Q: What does r²SCAN give for ScAl3N4 (space group Cm)?
A: The Frohlich coupling (hole) is 2.6 and the Frohlich coupling (electron) is 0.69.

Q: What does r²SCAN give for wollastonite (CaSiO3) (space group P-1, #2)?
A: The Frohlich coupling (hole) is 10 and the Frohlich coupling (electron) is 2.3.

Q: What does r²SCAN give for Sn3GeO8 (space group Immm)?
A: The Frohlich coupling (hole) is 2.6 and the Frohlich coupling (electron) is 1.0.

Q: What does r²SCAN give for YAl3N4 (space group Cm, #8)?
A: The Frohlich coupling (hole) is 2.6 and the Frohlich coupling (electron) is 0.67.

Task: estimate the r²SCAN result for ordered Mg0.125Zn0.875O (space group Cm, #8).
Answer: Frohlich coupling (hole) 2.3 and Frohlich coupling (electron) 0.83

Task: estimate the r²SCAN result for antifluorite Na2Se.
Answer: Frohlich coupling (hole) 4.6 and Frohlich coupling (electron) 1.4

Task: estimate the r²SCAN result for SrGa2Se4 (space group Cccm, #66).
Answer: Frohlich coupling (hole) 1.5 and Frohlich coupling (electron) 0.99

Q: What does r²SCAN give for ilmenite-type MgGeO3 (space group R-3)?
A: The Frohlich coupling (hole) is 5.0 and the Frohlich coupling (electron) is 1.5.